Crystal, Space group, System, Theory, Remark, ΔE_sub [eV]
AlTaTiC, No. 187, "point defect Mn_{Ti}, 1 in 8", HSE06 hybrid DFT, -, 2.30
Al3Rh2Nb, No. 123, "point defect Zn_{Al} (8-fold site), 1 in 12", r2SCAN meta-GGA, -, 0.99
Pb5SnS5Se, P3m1, "Ag substituting for Sn, 1 in 4", HSE06 hybrid DFT, doubtful: it includes the strain energy of another functional's geometry, 0.88
NiMg3O4, No. 221, "point defect Bi_{Ni}, 1 in 8", r2SCAN meta-GGA, -, 5.05
Au4Y2MgCa, No. 166, "point defect Cd_{Ca}, 1 in 4", N12, -, 0.23
LaCu2BiO2Te2, P4mm, "Sn substituting for Bi, 1 in 4", HSE06 hybrid DFT, doubtful: it includes the strain energy of another functional's geometry, -0.05
Ru2PtAl3, Cmmm, "Ni substituting for Al (14-fold site), 1 in 12", GAM, doubtful: it includes the strain energy of another functional's geometry, 2.12
In4Te2SeS, No. 160, "point defect Sn_{In} (site 1 of 4), 1 in 16", r2SCAN+D3(BJ), -, 1.25
Ga2InPAs2, No. 156, "point defect Si_{P} (site 2 of 2), 1 in 8", r2SCAN meta-GGA, -, 1.52
AlInMgTe4, No. 82, "point defect Cd_{In}, 1 in 5", SevenNet-l3i5 (machine-learned potential), -, -0.08
Al3Sc9O2, No. 164, "point defect Sn_{Al} (site 1 of 2), 1 in 6", r2SCAN meta-GGA, -, -0.52
WTaN, No. 157, "point defect C_{N} (site 2 of 2), 1 in 9", r2SCAN+SOC, -, 0.48